Simulation summary

When the (100) face of orthorhombic LaSc₂Ga₄ [Immm] (10.2 Å thick layer) is calculated with HSE06, the density of electronic states g(E) within roughly 0.2 eV on either side of the Fermi level is 0.539 states/eV per atom.
When a (101)-oriented slab of BaMgAu (thickness ≈ 12 Å, indices referred to the ordered cell) is calculated with PBEsol, the density of electronic states g(E) within roughly 0.2 eV on either side of the Fermi level is 0.768 states/eV per atom.
We ran PBEsol on the (100) face of tetragonal HfGeS [P4/nmm] (9.0 Å thick layer) and found that its density of electronic states g(E) within roughly 0.2 eV on either side of the Fermi level is 0.324 states/eV per atom.
When hexagonal Sc₃Pt₂Sn₃ [P6̄2m] is calculated with r2SCAN+SOC, the density of electronic states g(E) within roughly 0.2 eV on either side of the Fermi level is 0.432 states/eV per atom.
When the (110) surface of RuIr5 [P4/mmm] (3.8 Å film) is calculated with LDA, the density of electronic states g(E) within roughly 0.2 eV on either side of the Fermi level is 1.930 states/eV per atom.
We ran r2SCAN on a (0001)-oriented slab of hafnium disilicide (HfSi₂) (t ≈ 11 Å, outermost Hf atoms replaced with Zr) (remark: doubtful) and found that its density of electronic states g(E) within roughly 0.2 eV on either side of the Fermi level is 0.344 states/eV per atom.
When the (11-20) surface of PdNi2Si4 [R-3m] (9.1 Å film) is calculated with PBEsol, the density of electronic states g(E) within roughly 0.2 eV on either side of the Fermi level is 0.319 states/eV per atom.
We ran HISS on tetragonal AuAg₂Sn [I4̄m2] and found that its density of electronic states g(E) within roughly 0.2 eV on either side of the Fermi level is 0.181 states/eV per atom and its ⟨v_F⟩ is 12.73 10⁵ m/s.
When the (100) face of orthorhombic Co₅Ag₃ [Imm2] (5.3 Å thick layer) is calculated with PBEsol, the density of electronic states g(E) within roughly 0.2 eV on either side of the Fermi level is 1.124 states/eV per atom, the degree of spin polarisation around E_F is -75.01 % and the maximum local spin moment is 1.879 μ_B.
We ran PBEsol on the (100) face of tetragonal Ta₄Rh₅ [I4/mmm] (4.2 Å thick layer) and found that its density of electronic states g(E) within roughly 0.2 eV on either side of the Fermi level is 0.960 states/eV per atom.
When the (112̄0) face of AlB2-type hafnium diboride [P6/mmm] (7.8 Å thick layer) is calculated with LDA, the density of electronic states g(E) within roughly 0.2 eV on either side of the Fermi level is 0.455 states/eV per atom.
We ran PBEsol on rhombohedral TaMo₆ [R3̄] and found that its density of electronic states g(E) within roughly 0.2 eV on either side of the Fermi level is 0.520 states/eV per atom, its arithmetic mean of the Voigt and Reuss shear moduli is 120.8 GPa, its VRH-averaged elastic modulus E is 315.5 GPa, its elastic stiffness constant C11 is 425.1 GPa, its elastic stiffness constant C12 is 183.2 GPa and its elastic stiffness constant C13 is 203.6 GPa.
We ran TM on hexagonal Nb₄AgSnC₂ [P6̄m2] and found that its density of electronic states g(E) within roughly 0.2 eV on either side of the Fermi level is 0.548 states/eV per atom.
We ran GAM on MoNi2 [P6/mmm] and found that its density of electronic states g(E) within roughly 0.2 eV on either side of the Fermi level is 0.914 states/eV per atom and its ⟨v_F⟩ is 3.779 10⁵ m/s.
We ran r2SCAN on the (100) face of tetragonal ZrMn₂B₂ [I4/mmm] (11.8 Å thick layer) and found that its density of electronic states g(E) within roughly 0.2 eV on either side of the Fermi level is 0.498 states/eV per atom, its degree of spin polarisation around E_F is -0.30 % and its maximum local spin moment is 3.650 μ_B.
When monoclinic NbVSb₄ [Cm] is calculated with r2SCAN, the density of electronic states g(E) within roughly 0.2 eV on either side of the Fermi level is 0.189 states/eV per atom.
When the (101̄0) face of hexagonal Sc₃Au₂CuZn₃ [P6̄2m] (18.2 Å thick layer) is calculated with SCAN+rVV10, the density of electronic states g(E) within roughly 0.2 eV on either side of the Fermi level is 0.685 states/eV per atom.
When the (112̄0) face of trigonal NiAgCu₂In₂ [P3m1] (6.6 Å thick layer) is calculated with r2SCAN (remark: doubtful), the density of electronic states g(E) within roughly 0.2 eV on either side of the Fermi level is 0.437 states/eV per atom.
We ran r2SCAN+SOC on the (110) surface of Sc2HfGa [P4/mmm] (4.5 Å film) and found that its density of electronic states g(E) within roughly 0.2 eV on either side of the Fermi level is 0.916 states/eV per atom.
We ran BLYP on a (100)-oriented slab of ScGeTe (thickness ≈ 10 Å, indices referred to the ordered cell, Se substituted for the outermost Te) (remark: doubtful) and found that its density of electronic states g(E) within roughly 0.2 eV on either side of the Fermi level is 0.371 states/eV per atom.
We ran r2SCAN on the (001) surface of CeSb [Fm-3m] (12.5 Å film) and found that its density of electronic states g(E) within roughly 0.2 eV on either side of the Fermi level is 0.948 states/eV per atom, its degree of spin polarisation around E_F is 95.33 % and its maximum local spin moment is 0.997 μ_B.
When the (112̄0) face of rhombohedral HfZr₂NbN₄ [R3m] (6.4 Å thick layer) is calculated with r2SCAN+SOC, the density of electronic states g(E) within roughly 0.2 eV on either side of the Fermi level is 0.486 states/eV per atom.
We ran LDA on the (110) face of tetragonal TiMoC [I4₁md] (7.5 Å thick layer) and found that its density of electronic states g(E) within roughly 0.2 eV on either side of the Fermi level is 0.713 states/eV per atom.
When the (001) face of orthorhombic Y₂Al [Pnma] (14.1 Å thick layer) is calculated with optB88-vdW, the density of electronic states g(E) within roughly 0.2 eV on either side of the Fermi level is 1.061 states/eV per atom.